Computed values

r2SCAN meta-GGA run on tetragonal Li2CdSiS4 (space group #113) finished: ΔE_f = -1.1 eV per atom
r2SCAN meta-GGA run on Zn8Sc3Ti10Ta3O40 (space group Pm) finished: ΔE_f = -2.9 eV per atom
r2SCAN meta-GGA run on orthorhombic Rb2ZnO2 (space group #72) finished: ΔE_f = -1.4 eV per atom
r2SCAN meta-GGA run on rhombohedral Ce2Os3Si (space group #166) finished: ΔE_f = -0.4 eV per atom